DFT results

formula & symmetry & theory & result \\
\hline
Mg3Mn5O12 & P1 & PBE & computed minimum direct band gap 0.64 eV \\
Ca2(O2)3 & R-3c & r2SCAN & mass density 2.95 g cm⁻³; energy above the convex hull of competing phases 155 meV atom⁻¹; cohesive energy of the solid 4.12 eV per atom; density of states at the Fermi energy 0.29 per eV per atom \\
NiScSn & No. 62 & PBE & total magnetic moment per atom 0.00 μ_B/atom \\
AuCu3-type Pd3Sc & - & r2SCAN & bulk modulus B_0 159 GPa \\
H2Mg8O9 & No. 2 & r2SCAN+rVV10 & bulk modulus B_0 142 GPa \\
Br2Cl4K2Mo & No. 87 & r2SCAN+U+rVV10 & total magnetic moment per atom 0.00 μ_B/atom \\
Zr3Bi & I-4 & PBE & average volume per atom 24.3 Å³ per atom \\
CoCrO4 & No. 63 & r2SCAN+U & relative volume change on filling with lithium 3.0 %; average Li intercalation voltage 2.99 V; mean binding energy of lithium in the interstices 2.99 eV per atom; moles of Li atoms taken up per mole of host formula units 1; E_hull of the Li-filled phase (that phase excluded from the hull) 111 meV atom⁻¹ \\